Calculated properties

Q: What does PBEsol + dilute-defect thermodynamics give for scandium monosilicide (space group Cmcm) (Si-rich by 0.2 at.%) (remark: the same calculation in r2SCAN missed its lab check on diffusion in compounds)?
A: The total effective barrier to diffusion via V_Sc in the a direction at 300 °C, formation and migration included is 3.20 eV, the effective activation energy for diffusion along a via the Sc antisite-vacancy pair at 300 °C (formation + migration) is 12.47 eV, the effective diffusion activation energy Ea at 300 °C, Sc self-interstitial mechanism, a direction, sum of formation and migration energies is 7.58 eV and the effective diffusion activation energy Ea at 300 °C, Si self-interstitial mechanism, a direction, sum of formation and migration energies is 3.27 eV.

Task: estimate the rev-vdW-DF2 result for the surface reaction CH3NHCH_ads → CH3NHC_ads + H_ads on single-crystal Rh(111) (remark: not checked against measurements).
Answer: reaction energy for separately adsorbed reactants and products -0.47 eV

Q: What does r2SCAN on r2SCAN+rVV10 geometries give for the reaction La-O + HF → La-F + H-O of one molecule with one La-O bond in La2O3 in the amorphous state (reaction at one typical 2.48 Å bond, where the attacked La has 7 O ligands and the departing O binds 4 La at 93°, 98° and 103° to that bond) (remark: the same calculation in r2SCAN+rVV10 missed its lab check on reaction energies; a learned potential made the glass; other bonds change too; the search is unsure in glasses with a metal; the molecule falls apart with no barrier; the attacked bond doesn't fully break)?
A: The ΔEr with respect to the isolated gas molecule and the empty glass host (exothermic if < 0) is -1.26 eV.

Q: What does r²SCAN give for the Li-Si pair (Li_Zn–Si_Ga) in IGZO (space group P2/m) (Ga/Zn row ordering, q = 0) (remark: such values missed their lab check)?
A: The initial-state O 1s core-level binding energy shift relative to the pristine crystal for an atom 1.0 Å from the defect center is -0.08 eV, the initial-state O 1s core-level binding energy shift relative to the pristine crystal for an atom 2.3 Å from the defect center is 0.40 eV, the initial-state O 1s core-level binding energy shift relative to the pristine crystal for an atom 2.4 Å from the defect center is 0.38 eV, the initial-state O 1s core-level binding energy shift relative to the pristine crystal for an atom 2.5 Å from the defect center is -0.48 eV, the initial-state O 1s core-level binding energy shift relative to the pristine crystal for an atom 2.7 Å from the defect center is -0.56 eV and the initial-state O 1s core-level binding energy shift relative to the pristine crystal for an atom 3.0 Å from the defect center is -0.37 eV.

Q: What does CCSD(T)//ωB97X-D3(BJ) give for the gas-phase ion-pair formation e⁻ + GaMe(OiPr) → GaMe⁺ + OiPr⁻ + e⁻ (remark: not checked against measurements)?
A: The thermodynamic threshold (T = 0 K) is 8.48 eV.

Task: estimate the HSE06-D3(BJ)//r2SCAN+rVV10 result for the reaction O-H* + MoCl5 → O-MoCl4* + HCl at a full inhibitor layer of butanoic acid (bound by nPrCOOH + OH* → C4H7O2* + H2O; 3.4 per nm²) on non-crystalline SiO2 with 4.1 surface OH groups per square nanometer (cell footprint 1.45 nm²) (remark: not checked against measurements; one patch of a glass that a learned potential made; the slab has a lower form).
Answer: final-state energy with products adsorbed, relative to reactants at infinite separation 1.19 eV

Task: estimate the RPBE//rev-vdW-DF2 result for the reaction Al(N(CH3)2)2* + ScI3* → Al(N(CH3)2)2I* + ScI2* on Al/Sc-terminated Al3Sc(111) (remark: this method puts whole depositions too far uphill).
Answer: reaction energy for separately adsorbed reactants and products 1.04 eV

Task: estimate the GGA-PBEsol result for the band of the scissor of GeH2 bonded to Ge and Si (mixed with the scissor of GeH2 bonded to Ge; one mode per cell) at the reacting site after the step Ge2H6(g) → Ge2H5* + H* (at neighbouring atoms of two dimers in one row (bare Si and bare Si)) on clean 2×1-reconstructed Si(001) surface (cell covering 2.4 square nanometres) (remark: not checked against measurements; the product may have lower forms).
Answer: infrared intensity I⊥ (per cell, field perpendicular to the surface plane) 31 km/mol

Task: estimate the LAK ΔSCF on r2SCAN geometries result for an O atom (neighbours In at 2.12 Å (which has 6 O), In at 2.13 Å (6 O), In at 2.14 Å (4 O); 2.59 Å from the defect) at interstitial H (charge -1; as H on metal; nearest metals In at 1.8 Å, Ga at 1.9 Å, In at 2.8 Å, In at 3.0 Å and In at 3.2 Å) in amorphous InGaZnO_x (In/Ga/Zn molar ratio 3/1/1) (remark: not checked against measurements; a learned potential made the glass; usually not the lowest form at this charge; without the cell's charged background, about 0.2 eV higher per unit of positive charge).
Answer: XPS chemical shift ΔEb of the O 1s level relative to its mean in the defect-free film -0.73 eV

Q: What does scalar-relativistic LDA give for an isolated pair of neutral Ar and In atoms (lowest electronic state found, relative to the separate atoms) (remark: not checked against measurements)?
A: The energy relative to the separated atoms at R = 0.6 Å is 931.4 eV, the energy relative to the separated atoms at R = 0.7 Å is 549.9 eV, the energy relative to the separated atoms at R = 0.8 Å is 331.9 eV, the energy relative to the separated atoms at R = 0.9 Å is 209.8 eV, the energy relative to the separated atoms at R = 1 Å is 138.3 eV and the energy relative to the separated atoms at R = 1.1 Å is 93.74 eV.

Task: estimate the ωB97M-V//ωB97X-D3(BJ) result for the gas-phase dissociation CuCl(NMe3)⁺ → CuCl⁺ + NMe3 (remark: not checked against measurements; the double hybrid and the other functionals disagree).
Answer: 0 K dissociation energy 3.34 eV

Q: What does r2SCAN-D4//ωB97X-D3(BJ) give for the gas-phase dissociative ionization e⁻ + AlMe2(NCO) → AlMe2 + NCO⁺ + 2 e⁻ (remark: not checked against measurements)?
A: The thermodynamic threshold (T = 0 K) is 17.01 eV.